First-principles data

ωB97M-V//ωB97X-D3(BJ) run on the gas-phase dissociation C2H3Cl⁺ → CHClCH⁺ (rearranged) + H, parent molecule: chloroethylene (remark: not checked against measurements) finished: energy change on dissociation at 0 K = 2.90 eV
ωB97M-V//ωB97X-D3(BJ) run on the gas-phase dissociation MoF2Cl2⁺ → MoFCl2⁺ + F (remark: not checked against measurements) finished: energy change on dissociation at 0 K = 4.54 eV
ωB97M-V//ωB97X-D3(BJ) run on gas-phase dissociation MoCl5(SMe)⁺ (rearranged) → MoCl5⁺ + SMe (remark: not checked against measurements) finished: energy change on dissociation at 0 K = 2.43 eV
ωB97M-V//ωB97X-D3(BJ) run on gas-phase dissociation SiMe2(nPr)⁻ → SiMe(nPr)⁻ + CH3 (remark: not checked against measurements) finished: energy change on dissociation at 0 K = 3.21 eV
ωB97M-V//ωB97X-D3(BJ) run on breakup of the free diatomic anion VBr⁻ into V⁻ and a neutral bromine atom (remark: not checked against measurements; includes a large, rough spin-orbit shift; a ground state's spin is unsure) finished: energy change on dissociation at 0 K = 4.36 eV
ωB97M-V//ωB97X-D3(BJ) run on dissociation of gas-phase InF2(NH2)⁺ into InF(NH2)⁺ and F (remark: not checked against measurements) finished: energy change on dissociation at 0 K = 2.57 eV
ωB97M-V//ωB97X-D3(BJ) run on loss of F⁻ from gaseous CrOF2⁻ to give CrOF (remark: not checked against measurements) finished: energy change on dissociation at 0 K = 3.99 eV
ωB97M-V//ωB97X-D3(BJ) run on dissociation of gas-phase ZrCl2Br2⁺ into ZrClBr2⁺ and Cl (remark: not checked against measurements) finished: energy change on dissociation at 0 K = 2.18 eV
ωB97M-V//ωB97X-D3(BJ) run on the gas-phase dissociation HfF3(NH2)⁺ → HfF3 + NH2⁺ (remark: not checked against measurements) finished: energy change on dissociation at 0 K = 5.81 eV
ωB97M-V//ωB97X-D3(BJ) run on the gas-phase dissociation GaCl2(OMe)⁺ → GaCl(OMe) + Cl⁺ (remark: not checked against measurements) finished: energy change on dissociation at 0 K = 7.18 eV
ωB97M-V//ωB97X-D3(BJ) run on reaction C2HF5⁺(g) → CF3CHF(g) + F⁺(g), parent molecule: pentafluoroethane (remark: not checked against measurements) finished: energy change on dissociation at 0 K = 10.58 eV
ωB97M-V//ωB97X-D3(BJ) run on gas-phase reaction WBr2⁻ → WBr⁻ + Br (remark: not checked against measurements; includes a large, rough spin-orbit shift; a ground state's spin is unsure) finished: energy change on dissociation at 0 K = 4.11 eV
ωB97M-V//ωB97X-D3(BJ) run on gas-phase dissociation MoO2H2⁺ (rearranged) → MoO2H⁺ (rearranged) + H (remark: not checked against measurements; unsure, as CCSD(T) disagrees) finished: energy change on dissociation at 0 K = 2.32 eV
ωB97M-V//ωB97X-D3(BJ) run on gas-phase dissociation GaMe2(nPr)⁻ → GaMe2⁻ + nPr (remark: not checked against measurements; the ion is at best metastable) finished: energy change on dissociation at 0 K = 1.93 eV
ωB97M-V//ωB97X-D3(BJ) run on gas-phase dissociation BCl2(OtBu)⁻ → BCl2⁻ + OtBu (remark: not checked against measurements; the ion is at best metastable; a dipole-bound anion wouldn't show in this basis) finished: energy change on dissociation at 0 K = 4.07 eV
ωB97M-V//ωB97X-D3(BJ) run on gas-phase dissociation AsH(OMe)⁺ → As(OMe)⁺ + H (remark: not checked against measurements) finished: energy change on dissociation at 0 K = 2.88 eV
ωB97M-V//ωB97X-D3(BJ) run on gas-phase dissociation PtMe3(OH)⁻ (in loosely held pieces) → PtMe3⁻ + OH (remark: not checked against measurements) finished: energy change on dissociation at 0 K = 2.93 eV
ωB97M-V//ωB97X-D3(BJ) run on gas-phase dissociation InMe2(NEtMe)⁻ → InMe(NEtMe) + CH3⁻ (remark: not checked against measurements) finished: energy change on dissociation at 0 K = 3.02 eV
ωB97M-V//ωB97X-D3(BJ) run on loss of O⁻ from gaseous ReO3⁻ to give ReO2 (remark: not checked against measurements) finished: energy change on dissociation at 0 K = 8.51 eV
ωB97M-V//ωB97X-D3(BJ) run on reaction RuOBr2⁺(g) → RuOBr(g) + Br⁺(g) (remark: not checked against measurements; a ground state's spin is unsure) finished: energy change on dissociation at 0 K = 4.96 eV
ωB97M-V//ωB97X-D3(BJ) run on gas-phase reaction ZnFI⁻ → ZnF⁻ + I (remark: not checked against measurements) finished: energy change on dissociation at 0 K = 2.37 eV
ωB97M-V//ωB97X-D3(BJ) run on loss of Br⁻ from gaseous CBrI2⁻ to give CI2 (remark: not checked against measurements) finished: energy change on dissociation at 0 K = 1.57 eV
ωB97M-V//ωB97X-D3(BJ) run on gas-phase dissociation GeMe2Et⁺ → GeMe2⁺ + C2H5 (remark: not checked against measurements) finished: energy change on dissociation at 0 K = 3.52 eV
ωB97M-V//ωB97X-D3(BJ) run on gas-phase dissociation i-C3F7I⁻ → CF3CICF3⁻ + F, parent molecule: heptafluoro-2-iodopropane (remark: not checked against measurements) finished: energy change on dissociation at 0 K = 3.36 eV
ωB97M-V//ωB97X-D3(BJ) run on the gas-phase dissociation Hf(NCO)3⁻ → Hf(NCO)2⁻ + NCO (remark: not checked against measurements) finished: energy change on dissociation at 0 K = 5.39 eV
ωB97M-V//ωB97X-D3(BJ) run on gas-phase dissociation Ti(CH2SiMe3)Cl3⁺ → Ti(CH2SiMe3)Cl2⁺ (rearranged) + Cl (remark: not checked against measurements; the ion is at best metastable) finished: energy change on dissociation at 0 K = 1.74 eV
ωB97M-V//ωB97X-D3(BJ) run on gas-phase dissociation EtCHO⁺ → CH2CH2CHO⁺ (much stretched) + H, parent molecule: propanal (remark: not checked against measurements; DFT may falsely share the charge between the ion's pieces) finished: energy change on dissociation at 0 K = 2.55 eV
ωB97M-V//ωB97X-D3(BJ) run on gas-phase dissociation HfCp(NMe2)⁺ (rearranged) → Hf(NMe2) + Cp⁺ (remark: not checked against measurements) finished: energy change on dissociation at 0 K = 6.96 eV
ωB97M-V//ωB97X-D3(BJ) run on OAc⁻ loss from SnCl3(OAc)⁻ to form SnCl3 in the gas phase (remark: not checked against measurements) finished: energy change on dissociation at 0 K = 2.70 eV
ωB97M-V//ωB97X-D3(BJ) run on the gas-phase dissociation GaHI2⁻ → GaHI⁻ + I (remark: not checked against measurements) finished: energy change on dissociation at 0 K = 2.31 eV
ωB97M-V//ωB97X-D3(BJ) run on gas-phase dissociation HfCl(NMe2)⁺ → Hf(NMe2) + Cl⁺ (remark: not checked against measurements) finished: energy change on dissociation at 0 K = 11.58 eV
ωB97M-V//ωB97X-D3(BJ) run on the gas-phase dissociation CF3CH2CHF2⁺ → CHF2CHCF3⁺ (rearranged) + H, parent molecule: 1,1,1,3,3-pentafluoropropane (remark: not checked against measurements; the ion is at best metastable) finished: energy change on dissociation at 0 K = 1.46 eV